Li2AlInSeS3 (P1); GGA-PBEsol; electron band mass 0.32 mₑ
K2CuGaF6 (C2/m); PBEsol+D3(BJ); electron band mass 0.78 mₑ
CsRb5Au2Br4 (C2/m); GGA-PBEsol (remark: doubtful); electron band mass 0.99 mₑ
MgGa2O4 (Cmcm); LDA; electron band mass 0.26 mₑ